optB88-vdW run on NaMgF3 in Pnma finished: calculated energy band gap = 7.05 eV
DD-r2SCANH with spin-orbit coupling run on olivine Cd2GeO4, using the r²SCAN-relaxed structure finished: calculated energy band gap = 3.97 eV; vs experiment: band gap 3.15 eV (indirect)